crystal  symmetry  method  elastic constant (C44) [GPa]  elastic constant (C55) [GPa]  elastic constant (C66) [GPa]
HfTi2AlN  Cmcm  r²SCAN  99.1  131  135